Simulation summary

[DFT-r2SCAN] Au6ZnIn in Fmmm: formation enthalpy = -0.10 eV per atom
[DFT-r2SCAN] monoclinic AcIO₅ in C2/c, No. 15: average partial charge on actinium by Bader partitioning = 2.41 e, average partial charge on iodine by Bader partitioning = 3.64 e, average partial charge on oxygen by Bader partitioning = -1.21 e
[DFT-r2SCAN] Th2Zn17-type Sm₂Fe₁₅Al₂ in R-3m, No. 166: partial DOS of Sm 5d states at E_F per eV and Sm atom = 0.50, partial DOS of Fe 3d states at E_F per eV and Fe atom = 0.60, partial DOS of Al 3p states at E_F per eV and Al atom = 0.28
[DFT-HSE06] monoclinic C₆H₄ClIO in P2₁/c, No. 14: computed direct band gap = 4.31 eV, computed energy gap including spin-orbit interaction = 4.25 eV, computed direct band gap with SOC = 4.27 eV
[DFT-r2SCAN] CaPdZn3 in Cmcm: Pd quadrupolar coupling constant C_Q (absolute value) = 156 MHz, maximum palladium nuclear quadrupole resonance (NQR) frequency = 45.3 MHz
[DFT-r2SCAN] Ag2ZnAl3 in P4/mmm: perceptual lightness L* = 91, a* coordinate in CIELAB color space = -1, CIE b* = 2, C* = 3
[r2SCAN+rVV10] Cu2InTe2S in Cc: barycentre of the filled part of the Te 5s band referenced to the Fermi energy = -11.36 eV, 5p-projected electron count per Te site in the occupied bands = 4.5, barycentre of the filled part of the Te 5p band referenced to the Fermi energy = -2.87 eV, 3p-projected electron count per S site in the occupied bands = 4.8, barycentre of the filled part of the S 3p band referenced to the Fermi energy = -3.84 eV
[r2SCAN+rVV10 shifted to the HSE06 gap] orthorhombic KCeZnTe₃ in Cmcm, No. 63: refractive index in the long-wavelength limit = 2.40, electronic dielectric constant = 5.78, real part of the complex refractive index at 589 nm = 2.56, long-wavelength Δn = 0.118, refractive-index anisotropy at 589 nm = 0.154, photon energy hν at the 1 per micron onset of direct absorption = 2.99 eV
[DFT-r2SCAN] tetragonal Sc₄IrCu₃ in P4/mmm, No. 123: unscreened free-electron (Drude) plasma energy = 4.81 eV, smallest principal value of unscreened ħω_p = 4.73 eV, lowest-energy plasmon = 13.17 eV, negative of the ratio of the real to the imaginary part of the permittivity at 633 nm = 0.19, total solar absorptance of an opaque surface = 41 %, light transmittance τ_v of a 10 nm layer = 45 %
[r2SCAN+rVV10] C20H14F4N4O2 in P-1: 2p-projected electron count per N site in the occupied bands = 3.6, centroid of the occupied N 2p PDOS (E_VBM = 0) = -3.94 eV, 2p-projected electron count per F site in the occupied bands = 5.2, centroid of the occupied F 2p PDOS (E_VBM = 0) = -6.18 eV
[DFT-r2SCAN] rhombohedral HfNb(PO₄)₃ in R3c, No. 161: energy separation between the two highest valence bands = 0.00 eV
[DFT-r2SCAN] orthorhombic Ba₆Au₅Ge in Cmmm, No. 65: formation enthalpy = -0.73 eV per atom